Q: What does r²SCAN+rVV10 give for an O atom (in C2H6ClO3Si; bonded to O and C; accepting an H bond from O) of the adsorbed product of the step O-SiMe2Cl* + O3 → O-SiMeCl(OOOMe)* (earlier: SiMe2Cl2 binds at O-H and loses Cl as HCl) on α-cristobalite SiO2(101) with 4.9 Q³ silanols/nm² (adsorbed at an areal density of 0.61/nm²) (remark: the product may have lower forms)?
A: The bond distance R(O–O) is 1.42 angstrom, the length of the O–C bond is 1.43 angstrom, the H···A hydrogen-bond length (accepted from O) is 1.76 angstrom and the z − z(top heavy atom of the adsorbate-free surface) is 1.5 angstrom.